Relaxed structures from a DFT study of these cases:
- bulk wurtzite AlN; stress-free
- bulk rutile RuO2; stress-free
- a shorted capacitor of wurtzite AlN (0001) between O-ended RuO2(101) electrodes; 8 cation planes thick, rutile RuO2 strained to fit the film, single domain

They can include metastable forms, forms that only their symmetry keeps from distorting, and reference structures, such as a clean host or a free molecule. Many lattices were held, and may come from another functional. Learned potentials proposed many of the starting structures, and made any amorphous part.

A periodic stack of film and electrode (48 Al, 48 N, 32 O and 16 Ru atoms), relaxed in r2SCAN+rVV10 with its third lattice vector free:
144
Lattice="0 5.3705 0 -9.302 0 0 -0.1198 -0.6363 29.9064" pbc="T T T"
Al -1.618 2.63 0.046
Al -6.173 5.356 0.047
Al -4.705 2.695 0.168
N -0.039 0.053 1.696
N -7.77 2.744 1.701
N -6.25 0.001 1.918
N -3.126 0.015 1.877
N -1.557 2.675 1.917
N -4.713 2.712 2.015
Al -7.815 0.956 2.329
Al -9.305 3.635 2.327
Al -1.564 0.884 2.416
Al -3.115 3.601 2.443
Al -4.679 0.892 2.459
Al -6.283 3.594 2.47
N -7.8 0.938 4.274
N -1.571 0.904 4.325
N -9.318 3.621 4.271
N -3.123 3.6 4.348
N -4.682 0.903 4.359
N -6.258 3.601 4.361
Al -6.255 0.033 4.877
Al -3.124 0.018 4.897
Al -0.021 0.022 4.878
Al -7.804 2.707 4.891
Al -4.685 2.707 4.879
Al -1.562 2.708 4.855
N -9.328 0.02 6.791
N -6.245 0.029 6.79
N -3.129 0.025 6.803
N -7.794 2.704 6.8
N -4.684 2.712 6.794
N -1.572 2.709 6.777
Al -4.687 0.919 7.343
Al -1.579 0.922 7.345
Al -6.237 3.607 7.342
Al -3.127 3.6 7.341
Al -7.785 0.918 7.365
Al -0.036 3.603 7.36
N -7.784 0.917 9.274
N -4.687 0.918 9.258
N -1.584 0.923 9.259
N -6.234 3.607 9.258
N -3.13 3.602 9.257
N -0.038 3.603 9.271
Al -6.23 0.022 9.828
Al -3.136 0.023 9.812
Al -0.039 0.026 9.819
Al -7.782 2.712 9.817
Al -4.682 2.709 9.812
Al -1.59 2.707 9.831
N -9.346 0.026 11.725
N -3.142 0.025 11.725
N -7.782 2.713 11.724
N -4.681 2.711 11.724
N -6.229 0.022 11.751
N -1.595 2.707 11.754
Al -7.794 0.921 12.274
Al -4.675 0.932 12.302
Al -1.597 0.906 12.299
Al -9.333 3.607 12.277
Al -6.227 3.591 12.295
Al -3.15 3.617 12.304
N -7.801 0.918 14.172
N -4.673 0.948 14.224
N -1.603 0.895 14.219
N -9.327 3.605 14.176
N -6.222 3.578 14.212
N -3.153 3.633 14.228
Al -6.24 0.023 14.697
Al -7.794 2.697 14.746
Al -1.587 2.711 14.703
Al -9.332 0.014 14.754
Al -3.161 0.039 14.841
Al -4.667 2.723 14.84
N -6.256 0.006 16.542
N -1.573 2.699 16.552
N -9.323 0.006 16.681
N -7.803 2.687 16.666
N -3.194 0.075 16.843
N -4.641 2.759 16.846
Al -7.737 0.906 17.211
Al -1.546 0.964 17.207
Al -6.29 3.648 17.205
Al -0.074 3.586 17.203
Al -4.853 0.934 17.331
Al -2.988 3.622 17.33
O -5.837 1.175 18.858
O -6.529 3.876 18.947
O -2.067 3.85 18.892
O -1.355 1.187 18.953
Ru -7.468 0.091 19.679
Ru -2.808 0.139 19.74
Ru -5.079 2.824 19.735
Ru -0.446 2.784 19.682
O -8.296 1.783 20.361
O -3.64 1.783 20.432
O -8.918 4.468 20.385
O -4.254 4.471 20.428
O -6.515 0.444 21.429
O -1.94 0.397 21.469
O -5.951 3.074 21.457
O -1.384 3.132 21.461
Ru -7.437 2.014 22.152
Ru -2.788 2.034 22.191
Ru -5.114 4.709 22.174
Ru -0.465 4.698 22.176
O -8.91 0.981 22.887
O -4.257 0.991 22.933
O -8.283 3.66 22.893
O -3.649 3.677 22.93
O -6.584 2.187 23.949
O -5.958 -0.496 23.975
O -1.295 -0.492 23.979
O -1.941 2.191 23.991
Ru -0.44 1.128 24.697
Ru -5.126 1.15 24.7
Ru -7.422 3.823 24.696
Ru -2.784 3.818 24.781
O -8.251 0.108 25.348
O -8.913 2.795 25.332
O -3.647 0.112 25.439
O -4.339 2.814 25.401
N -1.877 3.733 26.375
O -6.013 1.277 26.473
O -1.233 1.251 26.507
O -6.612 4.015 26.524
Ru -7.495 0.332 27.22
Ru -0.468 3.045 27.169
Ru -2.812 0.408 27.252
Ru -5.127 2.948 27.294
N -3.806 1.755 27.618
O -8.145 2.054 27.644
O -9.079 4.756 27.675
O -3.963 4.405 27.952
N -1.877 0.298 29.205
N -6.137 3.016 29.237
N -7.696 0.299 29.323
N -0.346 2.965 29.292
Al -7.873 2.159 29.548
Al -0.166 -0.548 29.563
O -4.824 0.332 29.781
O -3.267 2.873 29.815
Al -3.322 4.68 29.828
